First-principles data

YRh₃C (Pm3̄m, cubic) by r2SCAN -> plasma frequency 1.95 eV, rms Fermi velocity 4.75 ×10⁵ m/s, resistivity times mean free path 72.3 ×10⁻¹⁶ Ω m²
In₇Ga₂ (P3̄1m, trigonal) by r2SCAN -> plasma frequency 8.55 eV, rms Fermi velocity 13.7 ×10⁵ m/s, resistivity times mean free path 9.58 ×10⁻¹⁶ Ω m², lowest plasma frequency 8.51 eV, highest plasma frequency 8.63 eV, resistivity times mean free path along best axis 9.56 ×10⁻¹⁶ Ω m²
La₂RhSn₃ (Cm, monoclinic) by r2SCAN -> plasma frequency 2.53 eV, rms Fermi velocity 2.90 ×10⁵ m/s, resistivity times mean free path 24.8 ×10⁻¹⁶ Ω m², lowest plasma frequency 2.23 eV, highest plasma frequency 2.81 eV, resistivity times mean free path along best axis 21.4 ×10⁻¹⁶ Ω m²
HfTiW₄ (F4̄3m, cubic) by r2SCAN -> plasma frequency 4.70 eV, rms Fermi velocity 6.55 ×10⁵ m/s, resistivity times mean free path 15.9 ×10⁻¹⁶ Ω m²